Calculated properties

HSEsol gives FeRh4 (I4/mmm) (remark: not the ground state) a magnetic moment of 0.9 μB/atom.

PBEsol gives the (001) surface of Al2VO5 (Cmcm) (4.8 Å film) a magnetic moment of 0.1 μB/atom.